First-principles data

the tetragonal AlInP2 (100) [zincblende (110)]/fluorite ThO2 (110) heterojunction was studied in r2SCAN+rVV10 with HSE06 band edges, where its valence offset (film less substrate) equals 3.22 eV and its conduction offset (film less substrate) equals -0.623 eV. Within r2SCAN with HSE06 band edges, a film of Ga on GaAs (110) (remark: this method failed a lab check: a barrier's change between two contacts on one III–V crystal; this method failed a lab check: a barrier's change between two nitrides or other such compounds on Si or Ge) is found to have an electron barrier of 0.855 eV and a hole barrier of 0.370 eV. In the lab, Ga on GaAs shows a Schottky barrier for electrons of 0.9 eV (single crystal, 2e+17 carriers per cm³, n-type, capacitance-voltage) and a Schottky barrier for holes of 0.56 eV (single crystal, (110) face, in situ cleaved, p-type, UPS). P63mc GaN(10-10) on I4/mmm Ba4As2O(001) was studied in r2SCAN+rVV10 with HSE06 band edges, where its valence offset (film less substrate) equals -1.03 eV and its conduction offset (film less substrate) equals 1.03 eV. Within r2SCAN+rVV10, a film of tetragonal CaHI (001) on cubic BaSnO3 (100) is found to have a work of separation of 0.382 J/m², a shortest distance across of 3.29 Å and an interface dipole of -0.986 eV. Within r2SCAN+rVV10, a film of NaCl-type HoS (100) on CsCl-type NdZn (100) is found to have a work of separation of 1.42 J/m², a shortest distance across of 2.48 Å and a contact potential of -1.80 eV. Within r2SCAN+rVV10, I-4 ZnGa2Se4(100) on Pmc21 AlInN2(100) [wurtzite (11-20)] is found to have a work of separation of 0.479 J/m², a shortest distance across of 2.50 Å and an interface dipole of -0.464 eV. Within r2SCAN+rVV10, Sb(0001) on Mo2N(100) (anti-anatase structure) is found to have a work of separation of 1.52 J/m² and a spacing of 2.37 Å. 1L-MoSSe (S side down) supported on W (100) was studied in r2SCAN+rVV10 (remark: the sheet didn't stay whole), where its unrelaxed work of separation equals 3.16 J/m², its spacing equals 2.04 Å, its work function of the contact equals 4.21 eV and its change of vacuum level on adding the sheet equals 0.0751 eV. double perovskite Sr2LuBiO6 was studied in r2SCAN, where its formation energy equals -2.7 eV per atom. Within r2SCAN+rVV10, a film of hexagonal Ta2AlC (0001) on rhombohedral CaCN2 (11-20), coincidence cell 3 is found to have a shortest distance across of 2.03 Å and an interface dipole of 2.67 eV. Within r2SCAN+rVV10, a film of monoclinic Ni5Ge3 (001) on hexagonal GaN (10-10) is found to have a shortest distance across of 1.95 Å and an interface dipole of 0.251 eV. a film of C15 YRh2 (110) on A15 Cr3Si (110) was studied in r2SCAN+rVV10, where its work of separation equals 4.78 J/m², its shortest distance across equals 2.28 Å and its contact potential equals -0.0461 eV. the TiO2 (100) (P42/mnm)/chalcopyrite-type CuPN2 (101) heterojunction was studied in r2SCAN+rVV10 with HSE06 band edges, where its valence offset (film less substrate) equals -0.713 eV and its conduction offset (film less substrate) equals -0.627 eV. Fm-3m TiN(100) on Fd-3m MgRh2O4(100) was studied in r2SCAN+rVV10, where its shortest distance across equals 1.75 Å and its interface dipole equals -2.97 eV. Within r2SCAN+rVV10 with HSE06 band edges, I4/mmm Ca4As2O(001) on R-3m Bi2Te3(0001) is found to have a valence offset (film less substrate) of 0.769 eV and a conduction offset (film less substrate) of 2.37 eV. P63/mmc MnBi(10-10) on Fm-3m KI(110) was studied in r2SCAN+rVV10, where its shortest distance across equals 2.84 Å and its interface dipole equals 1.25 eV.